We ran transition-state theory on HSE06-D3(BJ)//r2SCAN+rVV10 on MoF6 adsorbed on a full inhibitor layer of trimethoxy(propyl)silane (bound by Si(nPr)(OMe)3 + H* → SiC5H13O2* + CH4O; 2.8 per nm²), less one molecule per cell, on amorphous SiO2 with 4.1 OH per nm² (1.45 nm² cell, gas at 10 Pa) (remark: not checked against measurements; one patch of a glass that a learned potential made; the slab has a lower form; with estimated vibrations) and found that its log10 of the equilibrium fractional coverage of the molecular (non-dissociated) precursor state at 400 °C, ignoring its reactions is -8.3.